Calculated properties

r2SCAN meta-GGA run on Mg6O8Sn [Fm-3m], calculated at 300 K finished: frequency below which heat is carried (50%) = 98 cm-1, frequency below which heat is carried (90%) = 265 cm-1
r2SCAN meta-GGA run on CrMg3N4 [Pmn2_1], calculated at 600 K finished: frequency below which heat is carried (50%) = 96 cm-1, frequency below which heat is carried (90%) = 235 cm-1
r2SCAN meta-GGA run on ClDyS [P2_1/c], calculated at 300 K finished: frequency below which heat is carried (50%) = 47 cm-1, frequency below which heat is carried (90%) = 209 cm-1
r2SCAN meta-GGA run on C2LaLiO6 [C2/c], calculated at 600 K finished: frequency below which heat is carried (50%) = 59 cm-1, frequency below which heat is carried (90%) = 228 cm-1
r2SCAN+U run on CoO6PdPt2 [Cmmm], calculated at 300 K finished: frequency below which heat is carried (50%) = 73 cm-1, frequency below which heat is carried (90%) = 191 cm-1
r2SCAN meta-GGA run on BaCr4S7 [P2_1/c], calculated at 300 K finished: frequency below which heat is carried (50%) = 64 cm-1, frequency below which heat is carried (90%) = 196 cm-1
r2SCAN+rVV10 run on S2Sr3Te [P-3m1], calculated at 600 K finished: frequency below which heat is carried (50%) = 54 cm-1, frequency below which heat is carried (90%) = 116 cm-1
r2SCAN meta-GGA run on GeIn2S4 [Pnma], calculated at 300 K finished: frequency below which heat is carried (50%) = 36 cm-1, frequency below which heat is carried (90%) = 95 cm-1
r2SCAN meta-GGA run on α-SiZr [Pnma], calculated at 300 K finished: frequency below which heat is carried (50%) = 95 cm-1, frequency below which heat is carried (90%) = 148 cm-1
r2SCAN meta-GGA run on Na2Sb4O7 [C2/c], at 300 K finished: frequency below which heat is carried (50%) = 29 cm-1, frequency below which heat is carried (90%) = 167 cm-1
r2SCAN+U run on Ba2IrNiO6 [Fm-3m], calculated at 600 K finished: frequency below which heat is carried (50%) = 71 cm-1, frequency below which heat is carried (90%) = 159 cm-1
r2SCAN+U run on Bi2NiO6 [P42/mnm], at 300 K finished: frequency below which heat is carried (50%) = 63 cm-1, frequency below which heat is carried (90%) = 155 cm-1
r2SCAN+rVV10 run on SSe2 [P2_1], calculated at 300 K finished: frequency below which heat is carried (50%) = 44 cm-1, frequency below which heat is carried (90%) = 99 cm-1
r2SCAN meta-GGA run on AsGdOZn [P4/nmm], calculated at 600 K finished: frequency below which heat is carried (50%) = 61 cm-1, frequency below which heat is carried (90%) = 385 cm-1
r2SCAN meta-GGA run on theta-Al2O3 [C2/m], calculated at 600 K finished: frequency below which heat is carried (50%) = 157 cm-1, frequency below which heat is carried (90%) = 417 cm-1
r2SCAN+rVV10 run on gamma-In2Se3 [P61], at 300 K finished: frequency below which heat is carried (50%) = 21 cm-1, frequency below which heat is carried (90%) = 37 cm-1